First-principles data

When Se2Te [P-3m1, #164] is calculated with r²SCAN+rVV10, the electron effective mass is 0.10 mₑ.
We ran r²SCAN on LiNaS2Zn [P3m1, #156] and found that its electron effective mass is 0.25 mₑ.
When Cl5FePb [C2/c, #15] is calculated with r²SCAN+U+rVV10, the electron effective mass is 45.00 mₑ.
When NiO6Ta2 [P42/mnm, #136] is calculated with r²SCAN+U, the electron effective mass is 2.00 mₑ.
We ran r²SCAN on O2Zr [Pnma, #62] and found that its electron effective mass is 1.70 mₑ.
When Sr2NiH4 [Pmmn] is calculated with r²SCAN, the electron effective mass is 0.96 mₑ.
When MnSnF4 [P-1] is calculated with r²SCAN+U, the electron effective mass is 0.67 mₑ.
We ran r²SCAN+U+rVV10 on Cl6IrNiTl [P312, #149] and found that its electron effective mass is 7.20 mₑ.
When γ-O2Te is calculated with r²SCAN, the electron effective mass is 0.72 mₑ.
When F6LiRhZn [P42nm, #102] is calculated with r²SCAN, the electron effective mass is 2.60 mₑ.
When Br4GdH2Sc [P-6m2, #187] is calculated with r²SCAN+rVV10, the electron effective mass is 9.20 mₑ.
When Np2Zr2O5Se2 [I4/mmm] is calculated with r²SCAN, the electron effective mass is 0.87 mₑ.
When Ba3O7Sn2 [Cmmm, #65] is calculated with r²SCAN+rVV10, the electron effective mass is 0.34 mₑ.
When SrCu2(BO3)2 [I-42m] is calculated with r²SCAN, the electron effective mass is 2.40 mₑ.
We ran r²SCAN+rVV10 on alpha-Ge2Hg3K2S8 and found that its electron effective mass is 0.41 mₑ.
When In3AsTeSe2 [Cm] is calculated with r²SCAN+rVV10, the electron effective mass is 0.12 mₑ.